Simulation summary

py-sc-fermi, on r²SCAN's energies with HSE06's band edges run on MgZnTeSe (space group P3m1) finished: log₁₀(p/cm⁻³) at 300 K = 16.3